First-principles data

amorphous Ga-Zn mixed oxide with a molar Ga-to-Zn ratio of 1:5, Zn atom (bonded to 4 O; 3.10 Å from the defect) at an O vacancy holding two H (charge +2; as one H on metal and a hydroxyl; the missing O was bonded to 1 Ga and 3 Zn; nearest metals Ga at 1.8 Å, Zn at 1.9 Å, Zn at 2.5 Å, Ga at 3.2 Å and Zn at 3.2 Å) | LAK on r2SCAN geometries (remark: such values missed their lab check; a learned potential made the glass) | quadrupole coupling C_Q of ⁶⁷Zn 35.6 MHz